Formula  Case  Theory  Remark  Result
O-site Cl dopant in amorphous InGaZnO (In/Ga/Zn = 1/4/1)  charge -1, as a chloride ion, with two electrons trapped near it, with Cl bonded to Zn at 2.34 Å, Zn at 2.45 Å, In at 2.59 Å  DFT (r2SCAN)  a learned potential made the glass; in a larger cell the conduction band may take its electrons  highest harmonic wavenumber of the defect's atoms, with the host held 269 cm-1; Bader charge of that Cl -0.68 e
tetragonal (P42/nmc) Hf0.5Zr0.5O2 with Ti on 9.38% of the cation sites  stress-free, one quasi-random Zr15Hf14Ti3O64 cell  HSE06 on r2SCAN+rVV10 geometries  not checked against measurements  calculated band gap (counting any defect levels) 5.07 eV
H₃PO₄-induced Ge-H cleavage in GeH(GeH₃)₂-H (Ge cluster model, aqueous)  3 further explicit waters, etchant at 1 mol/L, direct path with no adduct  B3LYP-D4/C-PCM  this method missed its lab check; ωB97M-V's barriers for Ge and SiGe are far above those from measured etch rates  Gibbs energy rise at 25 °C (between the two points that set ωB97M-V's barrier) 145.3 kJ/mol
gaseous BH(NMe3)  name: hydrido(trimethylamine)boron  binary-encounter-Bethe (BEB) theory on Hartree-Fock orbitals with an ωB97M-V threshold  not checked against measurements; a ground state's spin is unsure  total electron-impact ionization cross section at 50 eV 13.2 Å²; total electron-impact ionization cross section at 70 eV 13.7 Å²; total electron-impact ionization cross section at 100 eV 13.1 Å²; total electron-impact ionization cross section at 200 eV 10.2 Å²; total electron-impact ionization cross section at 500 eV 5.89 Å²; total electron-impact ionization cross section at 1000 eV 3.55 Å²
gas-phase dissociation BH(NEtMe)⁻ → BH + NEtMe⁻  -  ωB97M-V//ωB97X-D3(BJ)  not checked against measurements; the ion is at best metastable  dissociation energy at 0 K 3.94 eV
single Cl atom adsorbed on monolayer MoS₂  -  r2SCAN+rVV10  not checked against measurements  adsorption energy from the free atom (negative if bound) -0.847 eV
clean (100) surface of TiN  reaction SiMe3(NEt2) → C7H18NSi* + H* (by C-H scission, on the surface's metal atoms; SiMe3(NEt2) = (diethylamino)trimethylsilane), 1.16 nm² cell  optB88-vdW//r2SCAN+rVV10  r2SCAN+rVV10 missed its lab check on barriers  activation barrier (from the adsorbed state) 1.81 eV; transition-state energy (relative to the separated reactants) 0.81 eV
bare MgO (100) substrate  surface Mg atom (bonded to H and 5 O; 0.1 Å above the adsorbate-free surface's top heavy atom; one of 3 alike) beside reacted trisilylamine (rearranged), coverage 0.71 per nm²  r2SCAN ΔSCF on r2SCAN+rVV10 geometries  its lab check passed, but had no case like this; other products may be lower  core-level Mg 2p3/2 binding-energy shift (relative to the substrate's own line) 0.42 eV; initial-state part of the Mg 2p3/2 shift (relative to the substrate's own line) 0.32 eV; final-state (screening) part of the Mg 2p3/2 shift (relative to the substrate's own line) 0.10 eV